Computed values

compound; functional; interface separation energy [J/m^2]; d_min (film–substrate) [Å]; interface dipole (ID) [eV]
Fm-3m CsF(100) on P3121 BeF2(10-11); r2SCAN+rVV10; 0.631; 1.48; -1.76
Pm-3m KMgF3(100) on Pnma CaSnO3(010); r2SCAN+rVV10; 1.95; 1.96; 0.141
KCl (100)/tetragonal PbTiO₃ (100) interface; r2SCAN+rVV10; 0.411; 2.59; -0.498
CaS (100)/BaHfN₂ (001) interface; r2SCAN+rVV10; 1.12; 2.79; 2.24
Li₃Sb (111)/PbBr₂ (001) interface; r2SCAN+rVV10; 0.647; 2.49; -0.358
hexagonal BN (0001)/CsAu (110) interface; r2SCAN+rVV10; 0.328; 3.44; -0.0317
P63/mmc MoS2(0001) on C2/m AlNbO4(001); r2SCAN+rVV10; 0.396; 3.10; -0.129
Li₂O (111)/LiCoO₂ (0001) interface; r2SCAN+rVV10; 1.36; 1.86; 1.20